DFT results

With PBE+D3(BJ), we obtain for Ga8Se7S (P3m1) (-3.6% biaxial strain in the (0001) plane) a directionally averaged hole effective mass (harmonic mean) of 0.320 mₑ and a mean in-plane stress σ_∥ (positive = tensile) of -4.756 GPa.
Calculations on BaSrHf2O6 (Fm-3m) with SCAN (remark: doubtful) yield a directionally averaged hole effective mass (harmonic mean) of 1.259 mₑ.
With optB88-vdW, we obtain for BrCl2Rb3 (P-3m1) a directionally averaged hole effective mass (harmonic mean) of 1.404 mₑ, a Hill-averaged shear modulus G_H of 12.26 GPa, a Hill-averaged Young's modulus of 30.79 GPa, a single-crystal elastic constant C11 of 36.74 GPa and a single-crystal elastic constant C12 of 12.11 GPa.
With PBE, we obtain for Li5O5Sb (C2/m) (remark: doubtful) a directionally averaged hole effective mass (harmonic mean) of 1.418 mₑ.
With vdW-DF-cx, we obtain for Li2O6SnW (R3) a directionally averaged hole effective mass (harmonic mean) of 2.829 mₑ.
Calculations on Hf3S8Sn (P-3m1) with PBE+D3(BJ) yield a directionally averaged hole effective mass (harmonic mean) of 0.731 mₑ.
Calculations on HfO9Pb3Ti2 (P4mm) with LAK yield a directionally averaged hole effective mass (harmonic mean) of 0.584 mₑ.
Calculations on ScAl3O6 (R3) with PBE yield a directionally averaged hole effective mass (harmonic mean) of 1.189 mₑ.
Calculations on vaterite calcium carbonate (Ama2 model) (+2% biaxial strain in the (001) plane) with SCAN (remark: doubtful) yield a directionally averaged hole effective mass (harmonic mean) of 2.991 mₑ.
With PBEsol, we obtain for tetragonal zirconium oxide sulfide a directionally averaged hole effective mass (harmonic mean) of 0.454 mₑ.
With rSCAN, we obtain for gamma-CuI (F-43m) (+2% biaxial strain in the (111) plane) a directionally averaged hole effective mass (harmonic mean) of 0.657 mₑ. Experimentally, unstrained CuI (F-43m) has a hole mass of 1.4 m_e (from emission band temperature shift, exciton-electron collision emission).
With PW91, we obtain for N2OTi2 (Cmc21) (remark: doubtful) a directionally averaged hole effective mass (harmonic mean) of 1.837 mₑ.
Calculations on a two-dimensional crystal of MoSSe with PBE (remark: doubtful) yield a directionally averaged hole effective mass (harmonic mean) of 4.803 mₑ.
Calculations on ordered Ba0.5Sr0.5ZrO3 (P4/mmm) with r2SCAN (remark: doubtful) yield a directionally averaged hole effective mass (harmonic mean) of 1.301 mₑ.
With PBE, we obtain for AgPS3 (C2/m) a directionally averaged hole effective mass (harmonic mean) of 1.276 mₑ.
Calculations on lanthanum dititanate (La2Ti2O7) (Cmc21) with r²SCAN+SOC (remark: doubtful) yield a directionally averaged hole effective mass (harmonic mean) of 3.950 mₑ.
With PBEsol, we obtain for a sheet of Hf2ZrS2Se4 (+2.25% uniaxial strain in its plane, at right angles to a shortest lattice vector, other dimensions held) a directionally averaged hole effective mass (harmonic mean) of 0.189 mₑ, a total energy per atom referenced to zero strain of 4.315 meV per atom and a uniaxial stress as force per unit width (positive for tension) of 1.543 N/m.
Calculations on HfO6SiZn2 (P21/c) with LAK (remark: doubtful) yield a directionally averaged hole effective mass (harmonic mean) of 1.770 mₑ.
Calculations on ordered Na0.5Li0.5BBr4 (Amm2) with PBE yield a directionally averaged hole effective mass (harmonic mean) of 3.711 mₑ.
With LAK, we obtain for MgGeNP (P3m1) (+2% uniaxial strain along [11-20]) a directionally averaged hole effective mass (harmonic mean) of 0.392 mₑ.
With PBE, we obtain for Mg2TeS (P-4m2) (remark: doubtful) a directionally averaged hole effective mass (harmonic mean) of 0.602 mₑ.
With PBE, we obtain for Cu7InO4 (C2/m) (+1% uniaxial strain along [001]) a directionally averaged hole effective mass (harmonic mean) of 1.521 mₑ, a total energy per atom referenced to zero strain of 0.101 meV per atom and a uniaxial tensile stress (negative in compression) of 0.211 GPa.
With r2SCAN, we obtain for Sc2InAl2N5 (R3m) a directionally averaged hole effective mass (harmonic mean) of 0.648 mₑ.
Calculations on ordered Ge1.5Si1.5N4 (R3) with PBE (remark: doubtful) yield a directionally averaged hole effective mass (harmonic mean) of 1.465 mₑ.